First-principles data

compound & symmetry & case & lab value & functional & remark & result \\
\hline
B2 CoFe & Pm-3m & Ni substituting for Co, 1 in 16 & - & DFT-PBE & - & substitution energy 0.30 eV \\
SnSi$_{5}$C$_{6}$ & No. 156 & Ga$_{Si}$ (site 3 of 5), 20% Ga-doped & - & DFT-PBE & doubtful & ⟨d⟩ from the doped site to its 4 NNs 2.056 angstrom; atomic volume change ΔΩ/Ω$_{0}$ 3.665 % \\
MgCdS2 & R-3m & - & - & DFT-r2SCAN & - & lattice constant a 3.771 angstrom; length of lattice vector c 18.50 angstrom \\
ordered Ge$_{1.5}$Si$_{1.5}$N$_{4}$ & No. 174 & C$_{N}$ (next to 3 Ge), 1 out of 16 & - & optB86b-vdW & doubtful: it includes the strain energy of another functional's geometry & substitution energy 2.76 eV \\
TiNbAl$_{6}$ & No. 123 & Zn$_{Al}$ (next to 8 Al and 4 Nb), 1 out of 24 & - & MACE-MPA-0 (machine-learned potential) & - & substitution energy 0.62 eV \\
In$_{3}$AsSb$_{2}$ (11-20) surface & No. 156 & 4.5 Å slab & - & DFT-PBEsol & - & electron affinity (EA) 3.74 eV \\
zincblende BSb & - & - & - & RPBE & - & heat of formation 0.36 eV per atom \\
ordered Hf$_{0.5}$Zr$_{0.5}$SSe & - & 2D sheet & - & HSEsol & - & electron affinity (EA) 5.18 eV \\
ZrTiN (010) surface & No. 65 & 3.8 Å slab & - & DFT-PBE & - & vacuum work function 3.48 eV \\
WC-type MoP (11-20) surface & - & 6.4 Å slab & - & PW91 & - & average DOS within approximately ±0.2 eV of the Fermi level 0.757 states/eV per atom \\
CoAl$_{2}$ & No. 164 & - & - & DFT-PBEsol & - & average DOS within approximately ±0.2 eV of the Fermi level 0.594 states/eV per atom; average Fermi velocity 4.670 10⁵ m/s; spin polarisation near the Fermi level -7.12 %; largest on-site spin moment 0.565 μB \\
Cu$_{2}$O & No. 224 & - & band gap = 2.0 eV (bulk) & DFT-r2SCAN & - & computed largest gap near E$_{F}$ 0.833 eV; computed energy separation between the highest filled and lowest empty states 0.833 eV \\
B2 KI (110) surface & - & 12.3 Å slab & KI (Fm-3m): electron affinity = 1.2 eV & r²SCAN+D4 & - & electron affinity (EA) 1.53 eV \\
ordered CuIn$_{0.5}$Al$_{1.5}$ (110) surface & No. 42 & 4.3 Å slab & - & DFT-PBEsol & - & surface energy γ 1.12 J/m^2 \\
delta′-NbN & No. 194 & neutral V$_{N}$, 36-site supercell & - & r²SCAN+D3(BJ)-ATM & - & average DOS within approximately ±0.4 eV of the Fermi level 0.244 states/eV per atom \\
MoCoSi & F-43m & (110) surface, 7.8 Å film & - & DFT-PBE & - & largest on-site spin moment 0.001 μB \\